crystal; space group; case; functional; result
triclinic Hg3ZnBeSe5; P1, #1; -; G0W0 with spin-orbit coupling; calculated band gap 1.08 eV
trigonal ScInS3; P3m1, #156; -; r²SCAN+rVV10; formation energy -1.44 eV/atom
monoclinic Mg11V10O21; Cm, #8; -; r2SCAN; "density 4.60 g/cm³; energy above competing phases 27 meV/atom; cohesive energy 5.59 eV/atom"
monoclinic Na2ZrSnS4; P2/c, #13; -; r²SCAN+rVV10; net magnetic moment 0.00 μB/atom
Mg3HgSe4; P-43m; Li on Mg's site; the study of a defect (r²SCAN+rVV10, against HSE06's band edges, with one trapped carrier's self-interaction removed); defect's formation energy in mid-gap, under the growth that favours it 0.47 eV
tetragonal HfPt5Si; P4/mmm, #123; -; r2SCAN; "shear modulus 94 GPa; Young's modulus 249 GPa"
orthorhombic H2Si2O3; Ccc2, #37; -; r²SCAN+D4; formation energy -1.93 eV/atom
monoclinic Sc2Te3; C2/c, #15; start: r²SCAN; G₀W₀@r²SCAN; "least direct gap by G0W0 from r2SCAN 1.97 eV; excess of the least direct gap over the band gap by G0W0 from r2SCAN 0.88 eV"
(001) monoclinic RbCa3FeTa3O13 surface; P21, #4; -; the study of adsorption in HSE06+D4 (starting from r²SCAN's structures); adsorption energy of H2O by HSE06+D4 -0.73 eV
tetragonal Hf2TiOs2Au2; I4/mmm, #139; -; r2SCAN; "shear modulus 72 GPa; Young's modulus 191 GPa"
orthorhombic Cs3LiSi4; Pnma, #62; -; r2SCAN; formation energy -0.19 eV/atom
Mg2OSe; Pmmn; -; r2SCAN; formation energy -2.15 eV/atom
(10-12) trigonal YZr2N3 surface; P-3m1, #164; -; RPBE; adsorption energy of H by RPBE -0.17 eV
La15Cu16PdO48; Cm; -; r²SCAN+U; bulk modulus 154 GPa
rhombohedral LiSn2As2; R-3m, #166; -; r²SCAN+rVV10; net magnetic moment 0.00 μB/atom
hexagonal WO3; P63, #173; -; r2SCAN; "shear modulus 49 GPa; Young's modulus 111 GPa"
hexagonal TiV2ZnC2; P63/mmc, #194; -; r2SCAN; "density 5.81 g/cm³; energy above competing phases 13 meV/atom; cohesive energy 5.73 eV/atom; states at Fermi level 0.54 per eV per atom"
orthorhombic Cd2InGaGe2N6; Pna21, #33; -; DD-r²SCANH with spin-orbit coupling; excess of the least direct gap over the band gap by DD-r2SCANH 0.00 eV
(151) orthorhombic FeNi2Pd3 surface; Cmmm, #65; -; r2SCAN; surface energy 1.90 J/m2
monoclinic OsAs4; P21/c, #14; H in an interstitial position (H(i)); r²SCAN+rVV10, against HSE06's band edges; formation energy of interstitial H⁺ at the valence-band top 0.88 eV
orthorhombic K2CdH4; Pnma, #62; -; r2SCAN; "hole self-trapping energy 0.84 eV; depth of the self-trapped hole's level 2.24 eV"
orthorhombic La5BiS9; Cmc21, #36; -; r²SCAN+rVV10; volume 25.5 Å³/atom
rhombohedral YIn7O12; R-3, #148; -; HSE06; calculated band gap 2.98 eV
(100) orthorhombic CoTiSbO6 surface; Cmm2, #35; on: cation; r²SCAN+U; "adsorption energy of H2O on a metal or metalloid ion -1.17 eV; adsorption energy of NH3 on a metal or metalloid ion -1.21 eV; adsorption energy of H2O on a metal or metalloid ion less that of NH3 0.04 eV"
rhombohedral BiGa(BO3)2; R-3c, #167; -; r2SCAN; volume 10.6 Å³/atom
rhombohedral Zr6O2N5; R-3m, #166; -; r2SCAN; volume 12.1 Å³/atom
tetragonal KRhSb; P4/nmm, #129; -; r²SCAN+rVV10; volume 26.5 Å³/atom
orthorhombic Gd3Co; Pnma, #62; -; r2SCAN; formation energy -0.01 eV/atom
hexagonal Ta2Co3Ru; P63/mmc, #194; -; r2SCAN; formation energy -0.14 eV/atom
(112) tetragonal Li2Pt2Ga3Si surface; P-4m2, #115; -; r2SCAN; work function 3.88 eV
ZrNb2C2; C2/m; -; r2SCAN; "density 7.17 g/cm³; energy above competing phases 56 meV/atom; cohesive energy 7.46 eV/atom; states at Fermi level 0.48 per eV per atom"
triclinic NaNi2Al2Ge2SbO12; P-1, #2; -; r²SCAN+U; formation energy -2.13 eV/atom